With r²SCAN+rVV10, we obtain for amorphous Zr36Al34Hf30 oxide (remark: a learned potential made the glass) a mass density (ρ) of 6.229 g/cm³, an E of 144 GPa, a mean coordination of the cations of 5.84, a mean bond length ⟨d⟩ of 2.039 Å and a ΔEf of -3.53 eV per atom.
With r²SCAN+rVV10, we obtain for glassy Hf0.33Ba0.31La0.3Al0.06O1.21N0.2 (remark: a learned potential made the glass) a mass density (ρ) of 6.638 g/cm³, an E of 71.4 GPa, a mean coordination of the cations of 5.92, a mean bond length ⟨d⟩ of 2.422 Å and a ΔEf of -3.20 eV per atom.
With r²SCAN+rVV10, we obtain for glassy (SiO2)0.743(SrO)0.209(B2O3)0.047 (remark: a learned potential made the glass) a mass density (ρ) of 2.697 g/cm³, an E of 55.1 GPa, a mean coordination of the cations of 4.42, a mean bond length ⟨d⟩ of 1.898 Å and a ΔEf of -3.02 eV per atom.
Calculations on amorphous Fe69P25Si6 with DFT-r2SCAN (remark: a learned potential made the glass) yield a mass density (ρ) of 6.803 g/cm³, a CN_avg of 11.7, a mean bond length ⟨d⟩ of 2.533 Å and a ΔEf of -0.168 eV per atom.
Calculations on glassy (ZnO)0.765(In2O3)0.093(MgO)0.142 with r²SCAN+rVV10 (remark: a learned potential made the glass) yield a mass density (ρ) of 5.498 g/cm³, an E of 98.8 GPa, a mean coordination of the cations of 4.38, a mean bond length ⟨d⟩ of 2.025 Å and a ΔEf of -1.73 eV per atom.
Calculations on glassy (HfO2)0.6(ZrO2)0.28(TiO2)0.12 with r²SCAN+rVV10 (remark: a learned potential made the glass) yield a mass density (ρ) of 7.752 g/cm³, an E of 148 GPa, a mean coordination of the cations of 6.49, a mean bond length ⟨d⟩ of 2.101 Å and a ΔEf of -3.66 eV per atom.
Calculations on glassy (ZnO)0.76(HfO2)0.24 with r²SCAN+rVV10 (remark: a learned potential made the glass) yield a mass density (ρ) of 6.675 g/cm³, an E of 96.4 GPa, a mean coordination of the cations of 4.64, a mean bond length ⟨d⟩ of 2.019 Å and a ΔEf of -2.20 eV per atom.
Calculations on glassy Zr0.38La0.34Hf0.28O1.18N0.44 with r²SCAN+rVV10 (remark: a learned potential made the glass) yield a mass density (ρ) of 6.880 g/cm³, an E of 121 GPa, a mean coordination of the cations of 6.18, a mean bond length ⟨d⟩ of 2.269 Å and a ΔEf of -3.13 eV per atom.
With DFT-r2SCAN, we obtain for melt-quenched amorphous Co56Zr18Ta17Cu9 (at.%) (remark: a learned potential made the glass) a mass density (ρ) of 10.15 g/cm³, a CN_avg of 12.3, a mean bond length ⟨d⟩ of 2.712 Å and a ΔEf of -0.00143 eV per atom.
With r²SCAN+rVV10, we obtain for glassy (Al2O3)0.379(HfO2)0.621 (remark: a learned potential made the glass) a mass density (ρ) of 6.491 g/cm³, an E of 156 GPa, a mean coordination of the cations of 5.45, a mean bond length ⟨d⟩ of 1.966 Å and a ΔEf of -3.46 eV per atom.
With r²SCAN+rVV10, we obtain for amorphous Ta59Y35Ti6 oxide (remark: a learned potential made the glass) a mass density (ρ) of 7.042 g/cm³, an E of 98.9 GPa, a mean coordination of the cations of 6.19, a mean bond length ⟨d⟩ of 2.115 Å and a ΔEf of -3.35 eV per atom.
With r²SCAN+rVV10, we obtain for glassy (Ta2O5)0.227(HfO2)0.429(GeO2)0.27(WO3)0.074 (remark: a learned potential made the glass) a mass density (ρ) of 7.162 g/cm³, an E of 89.2 GPa, a mean coordination of the cations of 5.48, a mean bond length ⟨d⟩ of 1.974 Å and a ΔEf of -2.92 eV per atom.
With DFT-r2SCAN, we obtain for amorphous Fe64B18Co18 (remark: a learned potential made the glass) a mass density (ρ) of 7.602 g/cm³, a CN_avg of 12.3, a mean bond length ⟨d⟩ of 2.473 Å and a ΔEf of 0.0186 eV per atom.
Calculations on glassy (SiO2)0.81(B2O3)0.119(P2O5)0.071 with r²SCAN+rVV10 (remark: a learned potential made the glass) yield a mass density (ρ) of 2.218 g/cm³, an E of 62.6 GPa, a mean coordination of the cations of 3.83, a mean bond length ⟨d⟩ of 1.572 Å and a ΔEf of -2.79 eV per atom.
Calculations on glassy SnO2–ZnO–In2O3 (61.7 mol% SnO2, 31.9 mol% ZnO, 6.4 mol% In2O3) with r²SCAN+rVV10 (remark: a learned potential made the glass) yield a mass density (ρ) of 6.435 g/cm³, an E of 116 GPa, a mean coordination of the cations of 5.38, a mean bond length ⟨d⟩ of 2.064 Å and a ΔEf of -1.72 eV per atom.
Calculations on amorphous Ga35Sn35In30 oxide with r²SCAN+rVV10 (remark: a learned potential made the glass) yield a mass density (ρ) of 6.301 g/cm³, an E of 129 GPa, a mean coordination of the cations of 5.39, a mean bond length ⟨d⟩ of 2.043 Å and a ΔEf of -1.84 eV per atom.
Calculations on glassy Ge47Te34S19 (at.%) with r²SCAN+rVV10 (remark: a learned potential made the glass) yield a mass density (ρ) of 4.904 g/cm³, an E of 28.6 GPa, a CN_avg of 2.94, a mean bond length ⟨d⟩ of 2.589 Å and a ΔEf of -0.0284 eV per atom.
With r²SCAN+rVV10, we obtain for glassy (Al2O3)0.724(HfO2)0.276 (remark: a learned potential made the glass) a mass density (ρ) of 4.442 g/cm³, an E of 159 GPa, a mean coordination of the cations of 4.86, a mean bond length ⟨d⟩ of 1.868 Å and a ΔEf of -3.32 eV per atom.
Calculations on glassy Ga12Ge46Sb11Se31 (at.%) with r²SCAN+rVV10 (remark: a learned potential made the glass) yield a mass density (ρ) of 5.099 g/cm³, an E of 47.8 GPa, a CN_avg of 3.44, a mean bond length ⟨d⟩ of 2.522 Å and a ΔEf of -0.0957 eV per atom.
With r²SCAN+rVV10, we obtain for amorphous Hf87Al13 oxide (remark: a learned potential made the glass) a mass density (ρ) of 8.880 g/cm³, an E of 153 GPa, a mean coordination of the cations of 6.21, a mean bond length ⟨d⟩ of 2.080 Å and a ΔEf of -3.67 eV per atom.
Calculations on glassy Ge27Sb40Se33 (at.%) with r²SCAN+rVV10 (remark: a learned potential made the glass) yield a mass density (ρ) of 5.413 g/cm³, an E of 31.6 GPa, a CN_avg of 3.02, a mean bond length ⟨d⟩ of 2.643 Å and a ΔEf of -0.0221 eV per atom.
With r²SCAN+rVV10, we obtain for amorphous Hf53Ti25Sr22 oxide (remark: a learned potential made the glass) a mass density (ρ) of 6.885 g/cm³, an E of 115 GPa, a mean coordination of the cations of 6.26, a mean bond length ⟨d⟩ of 2.194 Å and a ΔEf of -3.58 eV per atom.
Calculations on amorphous Si53Mg33Y14 oxynitride with 36% N with a learned potential yield a mass density (ρ) of 3.232 g/cm³, a number density n of 81.78 atoms/nm³ and an average cation CN of 4.636.
With r²SCAN+rVV10, we obtain for glassy (HfO2)0.901(Al2O3)0.099 (remark: a learned potential made the glass) a mass density (ρ) of 8.685 g/cm³, an E of 156 GPa, a mean coordination of the cations of 6.14, a mean bond length ⟨d⟩ of 2.073 Å and a ΔEf of -3.65 eV per atom.